Compound & Space group & System & Method & Remark & Result \\
\hline
NaBeN & Cmce & - & r²SCAN & - & shear modulus 39 GPa; Young's modulus 101 GPa \\
TlCu$_{6}$Pd$_{25}$S$_{14}$(10-1) slab & Pm & - & r²SCAN & on the TlCuPd4 side of (10−1), with the saddle 0.62 eV below the gas & barrier to splitting gaseous H2 in r2SCAN 0 eV \\
Pb4Pt3Sn5O24 & P2 & (201) surface & r²SCAN & - & ionization energy 6.9 eV \\
NaGd$_{2}$Os$_{5}$Si$_{5}$ & P4/nmm & - & r²SCAN & - & density 10.48 g/cm³; energy above competing phases 154 meV/atom; cohesive energy 6.11 eV/atom; states at Fermi level 0.49 per eV per atom \\
Pt$_{6}$ZnAl(112) slab & P4/mmm & - & RPBE & - & adsorption energy of H by RPBE -0.39 eV; adsorption energy of OH by RPBE 0.12 eV; adsorption energy of H less that of OH by RPBE -0.51 eV \\
SrBe$_{3}$O$_{4}$ & P6$_{3}$22 & - & r²SCAN & - & net magnetic moment 0.0 μB/atom \\
Mg$_{7}$HgCd$_{16}$Zn$_{8}$O$_{32}$(001) slab & C2/m & - & r²SCAN & - & surface energy 0.7 J/m2 \\
Ga(OH)$_{2}$F & P2$_{1}$2$_{1}$2$_{1}$ & - & HSE06 & - & calculated band gap 6.0 eV \\